Crystal  System  Functional  Remark  E(-1/-2) - E_VBM [eV]  E_CBM - E(-1/-2) [eV]
amorphous SrTiO3  electrons trapped by the film itself, mean over sites  DFT-HSE06  this method failed its lab check; a learned potential made the glass; often metastable  5.09  -0.28